DFT results

At the r2SCAN level, the Ga(Zn) defect (site 1 of 3) in rhombohedral ordered Cd0.2Hg0.2Zn0.6S (space group R3m, rhombohedral) (16.7% Ga doping) (remark: doubtful) shows a net spin moment of the cell of 0.103 μB and a largest spin moment on one atom of 0.031 μB. At the PBEsol level, the Se(P) defect (site 1 of 2) in rhombohedral ordered AlP0.5As0.5 (space group R3m, rhombohedral) (1 out of 8) (remark: doubtful) shows a net spin moment of the cell of 0.334 μB and a largest spin moment on one atom of 0.007 μB. At the PBEsol level, the In(Mg) defect in trigonal magnesium silicon nitride (space group P3m1, trigonal) (1 out of 9) (remark: doubtful) shows a net spin moment of the cell of 0.317 μB and a largest spin moment on one atom of 0.011 μB. At the SCC-DFTB (tight binding) level, a neutral Si vacancy (site 2 of 4) in Si (space group C2/m) (48-atom cell) shows a net spin moment of the cell of 0.000 μB and a largest spin moment on one atom of 0.000 μB. According to LDA, the neutral Va(K) defect in rhombohedral KPd2O3 (space group R-3m, rhombohedral) (24 atoms per supercell) (remark: doubtful) has a net spin moment of the cell of 0.479 μB and a largest spin moment on one atom of 0.070 μB. According to PBEsol, a neutral O vacancy (5-fold site) in CaIrO3 (space group Cmcm) (30-atom cell) (remark: doubtful) has a net spin moment of the cell of 0.003 μB, a largest spin moment on one atom of 0.001 μB and a spin polarisation near the Fermi level of -0.93 %. At the r2SCAN+rVV10 level, the Nb(Hf) defect in monoclinic hafnium oxide (space group P21/c, monoclinic) (12.5% Nb doping) shows a net spin moment of the cell of 1 μB and a largest spin moment on one atom of 0.823 μB. At the PBEsol level, the Cu(Zn) defect in trigonal zinc silicon nitride (space group P3m1, trigonal) (1 out of 9) (remark: doubtful: the moment doesn't fit the electron count, so bands are partly filled on this k-mesh) shows a net spin moment of the cell of 0.838 μB and a largest spin moment on one atom of 0.262 μB. At the PBE level, the neutral Va(Cd) defect in tetragonal cadmium sulfide (space group I-4m2, tetragonal) (32-atom simulation cell, +2% equibiaxial strain parallel to (001)) (remark: doubtful: the moment doesn't fit the electron count, so bands are partly filled on this k-mesh) shows a net spin moment of the cell of 0.888 μB and a largest spin moment on one atom of 0.110 μB. At the HSE06 level, the neutral Va(Zn) defect in triclinic ordered Cd0.75Zn0.25S0.5Se0.5 (space group P1, triclinic) (32 atoms per supercell) (remark: doubtful) shows a net spin moment of the cell of 1.985 μB. At the PBE+U level, a neutral V-on-Hf antisite (site 2 of 2) in Hf2TiVO8 (space group P1) (36-atom cell) shows a net spin moment of the cell of 4 μB and a largest spin moment on one atom of 1.058 μB. At the vdW-DF-cx level, the neutral Cl(i) defect in β-magnesium chloride (72-atom simulation cell, +1% equibiaxial strain parallel to (0001)) shows a net spin moment of the cell of 1 μB and a largest spin moment on one atom of 0.434 μB.